Relaxed structures from a DFT study of Ru on B's site in free-standing monolayer h-BN

They can include metastable forms and reference structures, such as a clean host or a free molecule. Learned potentials proposed many of the starting structures, and made any amorphous part.

A slab (B80N81Ru, charge +2, net moment 3 μB), relaxed in r2SCAN+rVV10:
162
Lattice="22.4948 0 0 -11.2474 19.4811 0 0 0 16" pbc="T T F"
N -1.25 12.266 7.048
N 1.251 12.266 7.048
B 0 12.989 7.044
N 0 14.431 7.044
B 10 0.001 7.081
B 12.495 0.002 7.08
N 9.997 1.444 7.082
N 12.498 1.444 7.081
B 8.75 2.166 7.11
B 11.248 2.166 7.074
B 13.745 2.166 7.108
N 8.748 3.608 7.1
N 11.247 3.608 7.07
N 13.747 3.608 7.1
B 7.502 4.332 7.128
B 9.999 4.329 7.076
B 12.495 4.329 7.075
B 14.993 4.332 7.127
N 7.499 5.771 7.104
N 9.998 5.772 7.069
N 12.497 5.772 7.069
N 14.996 5.772 7.104
B 6.252 6.494 7.117
B 8.749 6.493 7.079
B 11.248 6.494 7.066
B 13.746 6.493 7.079
B 16.242 6.495 7.117
N -3.751 7.937 7.115
N -1.25 7.937 7.139
N 1.251 7.936 7.139
N 3.751 7.937 7.115
N 6.25 7.936 7.09
N 8.749 7.936 7.076
N 11.247 7.936 7.073
N 13.746 7.936 7.077
N 16.245 7.936 7.091
B -5.001 8.659 7.091
B -2.502 8.66 7.106
B 0 8.661 7.115
B 2.502 8.66 7.106
B 5.001 8.659 7.09
B 7.5 8.658 7.082
B 9.999 8.655 7.082
B 12.496 8.656 7.082
B 14.995 8.658 7.083
N -5 10.101 7.077
N -2.5 10.101 7.073
N 0 10.1 7.073
N 2.5 10.101 7.072
N 5 10.101 7.076
N 7.5 10.1 7.091
N 9.998 10.1 7.11
N 12.497 10.1 7.111
N 14.996 10.1 7.092
B -3.75 10.823 7.07
B -1.25 10.823 7.062
B 1.25 10.823 7.062
B 3.751 10.823 7.069
B 6.25 10.819 7.089
B 8.748 10.818 7.12
B 11.248 10.818 7.138
B 13.747 10.818 7.122
B 16.245 10.82 7.091
N -6.249 12.264 7.113
N -3.75 12.266 7.07
N 3.751 12.266 7.068
N 6.249 12.264 7.11
B -4.998 12.984 7.101
B -2.501 12.987 7.059
B 2.501 12.987 7.057
B 4.999 12.984 7.098
N -5 14.43 7.129
N -2.501 14.431 7.066
N 2.501 14.432 7.064
N 5.001 14.43 7.124
B -3.748 15.152 7.104
B -1.249 15.153 7.055
B 1.249 15.153 7.054
B 3.749 15.152 7.1
N -3.75 16.596 7.125
N -1.25 16.596 7.063
N 1.251 16.596 7.062
N 3.751 16.596 7.12
B -2.498 17.318 7.094
B 0 17.318 7.061
B 2.498 17.318 7.091
N -2.499 18.761 7.103
N 0 18.761 7.067
N 2.499 18.761 7.101
B 7.505 0.003 7.157
B 14.99 0.003 7.153
N 7.497 1.444 7.159
N 14.998 1.445 7.156
B 6.256 2.168 7.224
B 16.239 2.169 7.222
N 6.249 3.608 7.194
N 16.246 3.608 7.194
B 5.006 4.334 7.23
B 17.488 4.334 7.23
N -2.503 5.778 7.237
N 2.503 5.777 7.237
N 5 5.771 7.168
N 17.495 5.772 7.168
B -3.755 6.501 7.169
B -1.254 6.502 7.216
B 1.254 6.502 7.216
B 3.755 6.5 7.169
N 8.75 12.264 7.171
N 11.248 12.263 7.208
N 13.746 12.264 7.174
B 7.497 12.979 7.165
B 9.999 12.977 7.24
B 12.497 12.976 7.242
B 14.999 12.979 7.169
N -7.496 14.424 7.232
N 7.497 14.424 7.226
B -6.245 15.145 7.204
B 6.246 15.145 7.198
B -4.991 17.316 7.198
B 4.992 17.316 7.192
N -4.995 18.761 7.22
N 4.995 18.761 7.215
B 5.02 0.004 7.331
B 17.475 0.004 7.326
N 5 1.445 7.334
N 17.495 1.446 7.332
N 3.752 3.609 7.344
N 18.743 3.61 7.345
B 2.515 4.349 7.348
B 19.979 4.349 7.349
N 0 5.776 7.278
B 8.739 15.128 7.343
B 13.756 15.127 7.349
N -6.247 16.593 7.259
N 6.248 16.594 7.251
B 3.764 2.175 7.438
B 18.73 2.175 7.438
B 0 4.354 7.421
N 9.999 14.425 7.354
N 12.497 14.425 7.357
B -7.48 17.305 7.4
B 7.482 17.306 7.392
N 7.479 18.758 7.45
N -1.26 3.631 7.484
N 1.259 3.63 7.482
B 11.248 15.13 7.459
N -8.733 16.573 7.475
N 8.734 16.574 7.465
N -7.479 18.757 7.457
B 2.565 0.003 7.697
B 19.93 0.004 7.692
N 2.507 1.45 7.666
N 19.988 1.45 7.668
B 1.289 2.226 7.722
B 21.205 2.227 7.726
N 11.248 16.582 7.693
B 9.964 17.252 7.717
B 12.533 17.25 7.726
N -9.852 18.674 8.023
N 9.853 18.675 8.009
N 0 1.615 8.058
Ru 11.244 19.471 8.956

A slab (B80N81Ru, charge +2, net moment 1 μB), relaxed in r2SCAN+rVV10:
162
Lattice="22.4948 0 0 -11.2474 19.4811 0 0 0 16" pbc="T T F"
B -1.249 10.823 7.049
B 1.249 10.823 7.047
N -1.25 12.266 7.03
N 1.25 12.266 7.029
N 3.75 12.266 7.05
B -2.501 12.987 7.039
B 0 12.989 7.025
B 2.501 12.987 7.038
N -2.501 14.432 7.044
N 0 14.432 7.025
N 2.501 14.432 7.045
B -1.249 15.152 7.036
B 1.249 15.152 7.037
N -1.25 16.596 7.049
B 9.999 0.001 7.083
B 12.496 0 7.084
N 9.997 1.444 7.092
N 12.498 1.444 7.093
B 8.748 2.165 7.12
B 11.247 2.166 7.088
B 13.747 2.165 7.124
N 8.748 3.608 7.115
N 11.248 3.607 7.087
N 13.747 3.608 7.118
B 7.5 4.331 7.142
B 9.999 4.328 7.092
B 12.496 4.328 7.094
B 14.995 4.331 7.147
N 7.498 5.772 7.116
N 9.998 5.772 7.085
N 12.497 5.772 7.087
N 14.997 5.772 7.121
B 6.251 6.494 7.124
B 8.748 6.493 7.091
B 11.247 6.494 7.081
B 13.747 6.493 7.095
B 16.244 6.493 7.131
N -3.75 7.937 7.12
N -1.25 7.937 7.14
N 1.25 7.937 7.138
N 3.75 7.938 7.114
N 6.249 7.936 7.092
N 8.748 7.936 7.082
N 11.248 7.936 7.082
N 13.747 7.936 7.086
N 16.246 7.936 7.099
B -4.999 8.658 7.093
B -2.502 8.659 7.105
B 0 8.661 7.111
B 2.502 8.659 7.101
B 5 8.658 7.087
B 7.499 8.658 7.083
B 9.999 8.656 7.087
B 12.496 8.656 7.089
B 14.996 8.658 7.088
N -4.999 10.101 7.071
N -2.5 10.101 7.063
N 0 10.101 7.062
N 2.5 10.101 7.06
N 4.999 10.101 7.066
N 7.499 10.1 7.085
N 9.998 10.1 7.11
N 12.497 10.1 7.111
N 14.996 10.1 7.089
B -3.75 10.824 7.059
B 3.75 10.824 7.055
B 6.25 10.82 7.079
B 8.748 10.819 7.115
B 11.247 10.819 7.137
B 13.747 10.819 7.117
B 16.245 10.82 7.082
N -6.249 12.264 7.097
N -3.75 12.266 7.051
N 6.249 12.264 7.096
B -4.998 12.986 7.081
B 4.998 12.985 7.081
N -5 14.43 7.105
N 5 14.43 7.107
B -3.75 15.153 7.082
B 3.749 15.153 7.084
N -3.751 16.596 7.105
N 1.25 16.596 7.051
N 3.751 16.596 7.109
B -2.5 17.317 7.081
B 0 17.319 7.052
B 2.5 17.317 7.084
N -2.5 18.761 7.099
N 0 18.761 7.067
N 2.5 18.761 7.103
B 7.502 0.003 7.153
B 14.993 0.003 7.159
N 7.496 1.444 7.164
N 14.999 1.444 7.169
B 6.253 2.167 7.23
B 16.242 2.167 7.237
N 6.249 3.609 7.206
N 16.246 3.608 7.212
B 5.004 4.333 7.242
B 17.491 4.332 7.248
N -2.503 5.778 7.249
N 2.503 5.778 7.244
N 5 5.772 7.176
N 17.495 5.772 7.183
B -3.754 6.5 7.181
B -1.252 6.5 7.225
B 1.253 6.5 7.222
B 3.754 6.5 7.174
N 8.749 12.264 7.163
N 11.247 12.263 7.204
N 13.746 12.264 7.163
B 7.497 12.981 7.153
B 9.999 12.979 7.235
B 12.496 12.979 7.235
B 14.998 12.981 7.153
N -7.497 14.424 7.21
N 7.497 14.424 7.213
B -6.247 15.147 7.18
B 6.247 15.147 7.184
N -6.248 16.594 7.234
N 6.248 16.593 7.241
B -4.995 17.316 7.178
B 4.994 17.316 7.185
N -4.997 18.761 7.208
N 4.997 18.761 7.215
B 5.014 0.003 7.32
B 17.481 0.003 7.328
N 4.999 1.445 7.335
N 17.496 1.445 7.342
N 0 5.777 7.289
B 8.739 15.13 7.337
B 13.755 15.13 7.332
B 3.761 2.174 7.445
B 18.735 2.173 7.45
N 3.752 3.61 7.355
N 18.744 3.61 7.361
B 2.513 4.347 7.361
B 19.982 4.347 7.364
B 0 4.353 7.439
N 9.998 14.424 7.352
N 12.496 14.425 7.35
B -7.485 17.307 7.377
B 7.485 17.306 7.386
N -7.483 18.758 7.435
N 7.483 18.757 7.445
N -1.259 3.631 7.502
N 1.259 3.632 7.501
B 11.247 15.132 7.461
N -8.733 16.573 7.455
N 8.733 16.572 7.464
B 2.555 0.002 7.682
B 19.94 0.002 7.689
N 2.506 1.452 7.671
N 19.99 1.451 7.673
B -1.285 2.223 7.743
B 1.287 2.225 7.744
N 11.247 16.58 7.7
B -9.963 17.254 7.719
B 9.962 17.253 7.728
N -9.855 18.674 7.997
N 9.854 18.673 8.012
N 0.001 1.613 8.088
Ru 11.251 19.457 8.975

A slab (B80N81Ru, charge +1, net moment 2 μB), relaxed in r2SCAN+rVV10:
162
Lattice="22.4948 0 0 -11.2474 19.4811 0 0 0 16" pbc="T T F"
N -1.249 12.266 7.049
N 1.251 12.266 7.044
B 0.001 12.988 7.044
N 0.001 14.431 7.045
B 9.999 0.002 7.093
B 12.496 0.002 7.093
N 9.997 1.444 7.098
N 12.497 1.444 7.101
B 8.749 2.166 7.123
B 11.247 2.166 7.095
B 13.744 2.167 7.131
N 8.747 3.607 7.116
N 11.246 3.608 7.094
N 13.746 3.609 7.127
B 7.5 4.33 7.139
B 9.997 4.33 7.097
B 12.495 4.33 7.103
N 7.497 5.771 7.116
N 9.997 5.771 7.092
N 12.496 5.772 7.097
N 14.995 5.772 7.131
B 6.25 6.493 7.123
B 8.748 6.493 7.097
B 11.246 6.493 7.092
B 13.744 6.494 7.106
B 16.242 6.496 7.139
N -3.751 7.939 7.123
N -1.25 7.938 7.136
N 1.25 7.936 7.131
N 3.75 7.936 7.112
N 6.249 7.935 7.097
N 8.748 7.935 7.093
N 11.247 7.936 7.096
N 13.746 7.936 7.1
N 16.245 7.936 7.109
B -2.501 8.661 7.109
B 0 8.661 7.11
B 2.502 8.66 7.101
B 5.001 8.658 7.092
B 7.499 8.657 7.093
B 9.998 8.656 7.101
B 12.496 8.655 7.105
B 14.994 8.657 7.102
B 17.493 8.659 7.103
N -4.999 10.101 7.086
N -2.499 10.101 7.074
N 0.001 10.101 7.07
N 2.501 10.101 7.068
N 5 10.1 7.076
N 7.5 10.1 7.099
N 9.998 10.1 7.125
N 12.497 10.099 7.129
N 14.996 10.1 7.108
B -3.749 10.822 7.075
B -1.249 10.824 7.062
B 1.251 10.824 7.058
B 3.751 10.823 7.066
B 6.25 10.82 7.091
B 8.749 10.819 7.128
B 13.746 10.818 7.137
B 16.246 10.819 7.102
N -6.248 12.263 7.122
N -3.749 12.265 7.074
N 3.752 12.266 7.063
N 6.251 12.265 7.106
B -4.997 12.984 7.108
B -2.498 12.987 7.062
B 2.501 12.988 7.053
B 5 12.986 7.091
N -4.998 14.429 7.136
N -2.499 14.431 7.07
N 2.502 14.432 7.058
N 5.002 14.431 7.112
B -3.746 15.15 7.111
B -1.248 15.152 7.059
B 1.251 15.153 7.053
B 3.75 15.152 7.092
N -3.749 16.595 7.131
N -1.249 16.596 7.068
N 1.251 16.597 7.063
N 3.752 16.597 7.113
B -2.497 17.317 7.101
B 0.001 17.318 7.067
B 2.499 17.318 7.092
N -2.499 18.76 7.113
N 0 18.761 7.078
N 2.5 18.762 7.108
B 7.504 0.001 7.164
B 14.991 0.003 7.162
N 7.496 1.443 7.166
N 14.997 1.446 7.175
B 6.253 2.167 7.225
B 16.24 2.17 7.246
N 6.247 3.607 7.196
N 16.244 3.61 7.222
B 5.003 4.331 7.225
B 14.992 4.332 7.157
N -2.505 5.78 7.243
N 2.501 5.774 7.224
N 4.998 5.77 7.165
N 17.493 5.773 7.188
B -1.254 6.502 7.215
B 1.252 6.5 7.206
B 3.753 6.497 7.163
B 18.738 6.501 7.181
B 11.248 10.817 7.153
N 8.751 12.265 7.171
N 11.248 12.263 7.218
N 13.747 12.263 7.185
B 7.498 12.981 7.159
B 9.999 12.979 7.241
B 15 12.977 7.179
N -7.494 14.422 7.241
N 7.5 14.427 7.21
B -6.243 15.144 7.215
B 6.248 15.148 7.181
N 6.25 16.596 7.23
B -4.991 17.315 7.206
B 4.995 17.317 7.182
N -4.996 18.759 7.225
N 4.996 18.762 7.213
B 5.017 0.002 7.332
B 17.477 0.005 7.326
N 4.998 1.443 7.329
N 3.749 3.606 7.328
B 2.51 4.343 7.331
B 17.487 4.336 7.257
N -0.001 5.777 7.27
B 12.498 12.976 7.252
N 10.001 14.427 7.346
B 8.743 15.133 7.322
N -6.245 16.591 7.271
N 17.495 1.448 7.352
B 3.758 2.17 7.424
N 18.74 3.613 7.372
B -0.003 4.352 7.416
B 19.979 4.352 7.364
N 12.5 14.423 7.367
B 13.759 15.126 7.361
N 8.74 16.579 7.428
B -7.479 17.302 7.416
B 7.486 17.31 7.362
N 7.479 18.76 7.431
B 18.73 2.178 7.466
N -1.263 3.638 7.498
N 1.254 3.624 7.461
B 11.251 15.131 7.46
N -8.728 16.568 7.496
N -7.481 18.755 7.462
N 2.504 1.445 7.643
B 2.558 0.001 7.699
B 19.935 0.005 7.677
N 19.987 1.456 7.695
B 1.28 2.214 7.698
N 11.255 16.581 7.688
B 9.973 17.262 7.672
B -1.287 2.235 7.756
B -9.956 17.249 7.752
N 9.865 18.683 7.927
N -0.002 1.618 8.062
N -9.847 18.669 8.063
Ru 11.215 19.462 8.956

A slab (B80N81Ru, net moment 1 μB), relaxed in r2SCAN+rVV10:
162
Lattice="22.4948 0 0 -11.2474 19.4811 0 0 0 16" pbc="T T F"
B 9.998 0 7.046
B 12.497 0 7.046
B -4.999 8.658 7.048
B -2.5 8.658 7.038
B 0 8.658 7.035
B 2.5 8.658 7.037
B 4.999 8.658 7.046
N -4.999 10.101 7.029
N -2.5 10.101 7.009
N 0 10.101 7.002
N 2.5 10.101 7.007
N 5 10.101 7.027
B -6.249 10.822 7.047
B -3.749 10.822 7.013
B -1.25 10.822 6.996
B 1.25 10.822 6.995
B 3.75 10.822 7.011
B 6.249 10.822 7.045
N -3.75 12.266 7.008
N -1.25 12.266 6.985
N 1.25 12.266 6.984
N 3.75 12.266 7.006
B -4.999 12.987 7.036
B -2.5 12.987 6.995
B 0 12.987 6.982
B 2.5 12.987 6.994
B 5 12.987 7.035
N -2.5 14.43 7.001
N 0 14.431 6.984
N 2.5 14.431 7
B -3.749 15.152 7.033
B -1.25 15.152 6.995
B 1.25 15.152 6.995
B 3.75 15.152 7.033
N -1.25 16.595 7.007
N 1.25 16.595 7.007
B -2.499 17.317 7.036
B 0 17.317 7.011
B 2.5 17.317 7.036
N 0 18.76 7.028
B 7.5 0 7.109
B 14.995 0 7.111
N 7.496 1.443 7.127
N 9.997 1.443 7.061
N 12.498 1.443 7.062
N 14.999 1.443 7.129
B 8.747 2.164 7.091
B 11.248 2.165 7.062
B 13.749 2.165 7.093
N 8.747 3.607 7.093
N 11.248 3.608 7.069
N 13.748 3.607 7.095
B 7.497 4.328 7.117
B 9.997 4.329 7.076
B 12.498 4.329 7.077
B 14.998 4.328 7.119
N 4.998 5.77 7.127
N 7.498 5.771 7.093
N 9.998 5.772 7.073
N 12.497 5.772 7.074
N 14.997 5.771 7.095
N 17.497 5.77 7.13
B -3.75 6.494 7.113
B -1.25 6.494 7.127
B 1.25 6.494 7.126
B 3.75 6.494 7.11
B 6.248 6.492 7.091
B 8.748 6.493 7.075
B 11.248 6.494 7.071
B 13.747 6.493 7.077
B 16.247 6.492 7.094
N -3.75 7.937 7.059
N -1.25 7.936 7.056
N 1.25 7.936 7.055
N 3.75 7.937 7.056
N 6.249 7.936 7.061
N 8.748 7.937 7.068
N 11.248 7.937 7.073
N 13.747 7.937 7.07
N 16.246 7.936 7.063
B 7.499 8.658 7.06
B 9.998 8.659 7.075
B 12.497 8.659 7.076
B 14.996 8.658 7.063
N 7.499 10.102 7.06
N 9.998 10.102 7.092
N 12.497 10.102 7.093
N 14.996 10.102 7.062
B 8.749 10.824 7.09
B 11.248 10.824 7.116
B 13.746 10.824 7.091
N -6.249 12.265 7.056
N 6.249 12.265 7.055
N 8.75 12.267 7.126
N 13.746 12.267 7.126
B -7.498 12.986 7.109
B 7.498 12.986 7.108
N -4.999 14.43 7.054
N 4.999 14.43 7.053
B -6.248 15.151 7.124
B 6.248 15.151 7.124
N -3.749 16.595 7.054
N 3.749 16.595 7.054
B -4.998 17.316 7.124
B 4.998 17.316 7.125
N -2.499 18.76 7.056
N 2.499 18.76 7.056
B 6.246 2.164 7.197
B 16.249 2.164 7.199
N 6.248 3.607 7.173
N 16.247 3.607 7.176
B 4.998 4.327 7.197
B 17.497 4.327 7.2
N -2.501 5.775 7.158
N 0 5.775 7.176
N 2.501 5.775 7.156
N 11.248 12.267 7.172
B 9.999 12.99 7.195
B 12.496 12.99 7.195
N -7.497 14.427 7.154
N 7.497 14.427 7.154
N -6.246 16.593 7.174
N 6.246 16.593 7.174
N -4.995 18.76 7.154
N 4.995 18.76 7.156
B 5.008 0 7.276
B 17.487 0 7.278
N 4.999 1.444 7.301
N 17.496 1.444 7.303
N 3.75 3.607 7.302
N 18.745 3.607 7.304
B -2.504 4.337 7.279
B 0 4.338 7.326
B 2.504 4.337 7.277
N 9.999 14.431 7.3
N 12.496 14.431 7.3
B -8.743 15.144 7.275
B 8.743 15.144 7.276
B -7.49 17.311 7.324
B 7.49 17.311 7.325
B 3.748 2.164 7.417
B 18.747 2.164 7.418
N -1.257 3.627 7.396
N 1.258 3.627 7.396
B 11.248 15.154 7.415
N -8.735 16.579 7.394
N 8.735 16.579 7.395
N -7.477 18.756 7.395
N 7.477 18.756 7.396
N 2.508 1.448 7.659
N 19.987 1.448 7.66
B -1.263 2.21 7.695
B 1.264 2.21 7.694
N 11.248 16.585 7.659
B -9.964 17.282 7.694
B 9.964 17.282 7.695
B -8.701 19.469 7.695
B 8.701 19.469 7.696
N 0 1.622 8.027
N -9.841 18.669 8.03
N 9.841 18.669 8.031
Ru 0.001 0.001 9.018

A slab (B80N81Ru, charge +1, net moment 2 μB), relaxed in HSE06:
162
Lattice="22.4557 0 0 -11.2278 19.4472 0 0 0 16" pbc="T T F"
B 9.982 0.002 7.099
B 12.474 0.002 7.099
N 9.979 1.441 7.102
N 12.475 1.442 7.106
B 8.734 2.162 7.126
B 11.227 2.162 7.098
B 13.72 2.163 7.137
N 8.731 3.601 7.118
N 11.227 3.602 7.097
N 13.722 3.602 7.132
B 7.487 4.323 7.139
B 9.98 4.322 7.099
B 12.473 4.323 7.106
N 7.484 5.761 7.116
N 9.979 5.762 7.093
N 12.474 5.762 7.1
N 14.969 5.762 7.137
B 6.239 6.482 7.124
B 8.733 6.482 7.098
B 11.227 6.482 7.094
B 13.72 6.483 7.111
B 16.213 6.484 7.147
N -3.745 7.925 7.133
N -1.248 7.924 7.146
N 1.248 7.922 7.137
N 3.743 7.922 7.116
N 6.238 7.921 7.099
N 8.733 7.922 7.094
N 11.227 7.922 7.098
N 13.722 7.922 7.105
N 16.216 7.923 7.117
B -2.497 8.646 7.118
B 0 8.646 7.118
B 2.497 8.645 7.106
B 4.992 8.643 7.095
B 7.486 8.642 7.095
B 9.98 8.641 7.103
B 12.474 8.641 7.109
B 14.968 8.642 7.109
B 17.462 8.644 7.112
N -4.991 10.083 7.096
N -2.495 10.084 7.084
N 0.001 10.083 7.078
N 2.496 10.083 7.074
N 4.992 10.083 7.081
N 7.487 10.083 7.101
N 9.981 10.083 7.127
N 12.475 10.082 7.133
N 14.97 10.083 7.116
B -3.743 10.804 7.086
B -1.247 10.805 7.071
B 1.249 10.805 7.065
B 3.744 10.804 7.071
B 6.239 10.802 7.095
B 8.734 10.801 7.131
B 13.722 10.799 7.143
B 16.218 10.801 7.112
N -6.237 12.242 7.133
N -3.743 12.244 7.085
N -1.247 12.245 7.058
N 1.249 12.245 7.051
N 3.745 12.245 7.068
N 6.24 12.244 7.11
B -4.989 12.961 7.119
B -2.494 12.964 7.072
B 0.001 12.965 7.052
B 2.497 12.965 7.059
B 4.991 12.964 7.096
N -4.99 14.404 7.149
N -2.495 14.406 7.08
N 0.001 14.406 7.053
N 2.498 14.407 7.065
N 4.993 14.406 7.118
B -3.74 15.124 7.122
B -1.246 15.126 7.067
B 1.249 15.126 7.06
B 3.743 15.126 7.098
N -3.742 16.566 7.142
N -1.247 16.567 7.077
N 1.249 16.568 7.071
N 3.745 16.568 7.12
B -2.492 17.287 7.11
B 0.001 17.288 7.074
B 2.494 17.288 7.099
N -2.495 18.728 7.12
N 0 18.728 7.084
N 2.495 18.729 7.115
B 7.491 0.002 7.17
B 14.964 0.003 7.169
N 7.483 1.441 7.169
N 14.971 1.443 7.182
B 6.242 2.163 7.227
N 6.237 3.6 7.196
N 16.216 3.604 7.23
B 4.994 4.323 7.225
B 14.965 4.324 7.163
N 2.496 5.764 7.226
N 4.99 5.76 7.166
N 17.463 5.763 7.197
B -1.251 6.491 7.224
B 1.25 6.489 7.211
B 3.747 6.486 7.165
B 18.706 6.49 7.191
B 11.228 10.799 7.156
N 8.735 12.244 7.174
N 11.229 12.242 7.221
N 13.723 12.242 7.193
B 7.485 12.958 7.162
B 9.982 12.957 7.243
B 14.974 12.955 7.189
N 7.487 14.402 7.213
B -6.232 15.118 7.227
B 6.237 15.122 7.185
N 6.239 16.567 7.235
B -4.983 17.285 7.217
B 4.986 17.287 7.188
N -4.987 18.727 7.233
N 4.987 18.73 7.219
B 5.009 0.002 7.338
B 17.446 0.005 7.333
N 4.99 1.441 7.331
B 16.211 2.166 7.253
N 3.742 3.6 7.327
B 2.506 4.335 7.33
B 17.456 4.328 7.265
N -2.5 5.77 7.252
N -0.001 5.766 7.277
B 12.477 12.954 7.257
N -7.481 14.397 7.252
N 9.984 14.402 7.347
B 8.728 15.107 7.323
N -6.234 16.563 7.284
N 17.464 1.445 7.36
B 3.753 2.166 7.423
N 18.708 3.606 7.381
B -0.003 4.344 7.419
B 19.944 4.344 7.372
N 12.478 14.399 7.372
B 13.734 15.1 7.369
N 8.725 16.551 7.428
B -7.466 17.273 7.428
B 7.473 17.28 7.367
N 7.466 18.727 7.438
B 18.696 2.174 7.475
N -1.26 3.631 7.504
N 1.252 3.617 7.46
B 11.231 15.106 7.461
N -8.714 16.541 7.505
N -7.467 18.723 7.472
N 2.501 1.442 7.641
B 2.556 0.002 7.703
B 19.898 0.004 7.684
N 19.952 1.452 7.701
B 1.278 2.21 7.692
N 11.235 16.553 7.685
B 9.955 17.233 7.67
B -1.285 2.23 7.757
B -9.94 17.218 7.753
N 9.85 18.651 7.933
N -0.001 1.608 8.056
N -9.836 18.642 8.07
Ru 11.197 19.433 8.949

A slab (B80N81Ru, net moment 1 μB), relaxed in HSE06:
162
Lattice="22.4557 0 0 -11.2278 19.4472 0 0 0 16" pbc="T T F"
N 0 10.081 6.939
B -1.248 10.802 6.929
B 1.248 10.802 6.931
N -1.249 12.244 6.903
N 1.249 12.244 6.905
B -2.497 12.965 6.928
B 0 12.965 6.898
B 2.497 12.965 6.933
N -2.497 14.406 6.937
N 0 14.406 6.904
N 2.497 14.406 6.943
B -1.249 15.127 6.928
B 1.249 15.127 6.931
N -1.248 7.92 7.042
N 1.248 7.92 7.043
B -2.496 8.641 7.021
B 0 8.641 7.003
B 2.496 8.641 7.022
N -4.991 10.083 7.031
N -2.496 10.082 6.962
N 2.496 10.082 6.965
N 4.991 10.083 7.036
B -3.744 10.803 6.98
B 3.744 10.803 6.985
N -3.745 12.244 6.962
N 3.745 12.245 6.968
B -4.992 12.965 7.021
B 4.992 12.965 7.03
N -4.993 14.406 7.043
B -3.745 15.127 7.002
B 3.745 15.127 7.01
N -3.745 16.568 7.04
N -1.249 16.568 6.96
N 1.249 16.568 6.964
N 3.745 16.567 7.049
B -2.497 17.288 7.018
B 0 17.288 6.98
B 2.497 17.288 7.024
N 0 18.728 7.029
B 7.486 0 7.149
B 9.98 0.001 7.068
B 12.476 0.001 7.071
N 9.979 1.441 7.117
N 12.476 1.441 7.119
B 11.228 2.161 7.131
B -1.248 6.482 7.148
B 1.248 6.482 7.148
N -3.743 7.922 7.071
N 3.743 7.922 7.073
N 6.238 7.922 7.123
N 16.218 7.922 7.121
B -4.991 8.642 7.072
B 4.991 8.642 7.074
B 7.485 8.643 7.138
B 14.97 8.643 7.136
N 7.486 10.084 7.128
N 14.97 10.084 7.123
B -6.239 10.804 7.073
B 6.239 10.804 7.079
N -6.239 12.244 7.073
N 6.239 12.244 7.081
N 4.992 14.406 7.052
B -6.238 15.125 7.15
B -4.99 17.287 7.146
N -2.496 18.728 7.067
N 2.496 18.728 7.074
B 14.97 0 7.158
N 7.483 1.441 7.192
N 14.973 1.441 7.199
B 8.731 2.16 7.162
B 13.725 2.16 7.167
N 8.732 3.601 7.185
N 11.228 3.601 7.164
N 13.724 3.601 7.189
B 7.484 4.321 7.209
B 9.98 4.321 7.176
B 12.476 4.321 7.178
B 14.972 4.321 7.213
N -2.497 5.764 7.201
N 0 5.764 7.212
N 2.497 5.764 7.2
N 4.989 5.76 7.195
N 7.485 5.762 7.188
N 9.98 5.762 7.183
N 12.476 5.762 7.184
N 14.971 5.762 7.189
N 17.466 5.76 7.197
B -3.743 6.482 7.154
B 3.743 6.483 7.153
B 6.237 6.481 7.167
B 8.732 6.482 7.179
B 11.228 6.482 7.184
B 13.723 6.482 7.179
B 16.219 6.481 7.167
N 8.733 7.923 7.169
N 11.228 7.923 7.187
N 13.723 7.923 7.168
B 9.98 8.644 7.183
B 12.476 8.644 7.182
N 9.98 10.084 7.196
N 12.475 10.084 7.194
B 8.733 10.805 7.175
B 11.228 10.805 7.219
B 13.722 10.805 7.171
N 8.734 12.246 7.207
N 13.722 12.246 7.202
B -7.485 12.964 7.157
B 7.485 12.964 7.165
N -7.484 14.403 7.205
N 7.484 14.403 7.213
B 6.238 15.125 7.16
N -6.236 16.565 7.213
N 6.236 16.565 7.224
B 4.99 17.287 7.157
N -4.988 18.727 7.198
N 4.988 18.727 7.208
B 4.999 -0.001 7.342
B 6.235 2.16 7.274
B 16.221 2.16 7.281
N 6.237 3.601 7.259
N 16.219 3.601 7.265
B -2.499 4.33 7.346
B 2.499 4.33 7.343
B 4.988 4.319 7.275
B 17.467 4.319 7.28
N 11.228 12.245 7.272
B 9.981 12.967 7.289
B 12.475 12.967 7.286
B 17.457 -0.001 7.352
N 4.99 1.441 7.378
N 17.466 1.441 7.387
N 3.743 3.601 7.379
N 18.713 3.601 7.384
B 0 4.331 7.388
N 9.981 14.405 7.393
N 12.475 14.405 7.39
B -8.728 15.118 7.35
B 8.728 15.118 7.357
B -7.477 17.281 7.39
B 7.477 17.281 7.399
B 3.741 2.16 7.497
B 18.715 2.16 7.503
N -1.255 3.621 7.471
N 1.255 3.621 7.469
B 11.228 15.128 7.509
N -8.719 16.55 7.474
N 8.719 16.549 7.481
N -7.464 18.723 7.47
N 7.464 18.723 7.479
N 2.504 1.446 7.742
N 19.952 1.446 7.747
B -1.259 2.209 7.779
B 1.26 2.209 7.777
N 11.228 16.557 7.751
B -9.945 17.252 7.782
B 9.946 17.252 7.786
B -8.685 19.434 7.778
B 8.686 19.434 7.784
N 0.001 1.621 8.117
N -9.823 18.638 8.119
N 9.825 18.638 8.123
Ru 0.002 0.002 9.102
